biaxially strained H-covered Si(001)-(2×1), ε = −3.0%, reaction Ge (second layer) + Si (top layer) → Ge (top layer) + Si (second layer) (direct exchange between the top two layers; the two bonded atoms swap places directly, with no adatom or vacancy to help), 2.22 nm² cell by transition-state theory on r²SCAN+rVV10 (remark: not checked against measurements) => log10 of the rate constant of crossing the barrier in s⁻¹ (400 °C) -10.8, log10 of the rate constant of crossing the barrier in s⁻¹ (600 °C) -5.0, log10 of the rate constant of crossing the barrier in s⁻¹ (800 °C) -1.4, log10 of the rate constant of crossing the barrier in s⁻¹ (1000 °C) 1.1
otherwise H-passivated Si(001)-2×1 surface, reaction SiH2CH3* + H* → SiH2* + CH4(g) (elimination from an adsorbed fragment; the group's CH3 leaves with the other site's H) at neighbouring atoms of two dimers in one row (Si-SiH2CH3 and Si-H), 2.36 nm² cell by transition-state theory on ωB97M-V//r²SCAN+rVV10 with a CCSD(T) cluster correction (remark: not checked against measurements) => log10 of the rate constant of crossing the barrier in s⁻¹ (400 °C) -10.5, log10 of the rate constant of crossing the barrier in s⁻¹ (600 °C) -5.2, log10 of the rate constant of crossing the barrier in s⁻¹ (800 °C) -1.9, log10 of the rate constant of crossing the barrier in s⁻¹ (1000 °C) 0.4
amorphous SiO2 with 4.1 OH/nm², reaction O-H* + O-SiH3* → (O)2SiH2* + H2 (later ligand exchange; following O-H* + SiH3(NiPr2) → O-SiH3* + HNiPr2; the grafted Si is bonded to one O of the surface), 1.45 nm² cell by transition-state theory on HSE06-D3(BJ)//r²SCAN+rVV10 (remark: r2SCAN+rVV10 missed its lab check on barriers; one patch of a glass that a learned potential made) => log10 of the rate constant of crossing the barrier in s⁻¹ (100 °C) -4.3, log10 of the rate constant of crossing the barrier in s⁻¹ (200 °C) -1.1, log10 of the rate constant of crossing the barrier in s⁻¹ (300 °C) 1.0, log10 of the rate constant of crossing the barrier in s⁻¹ (400 °C) 2.4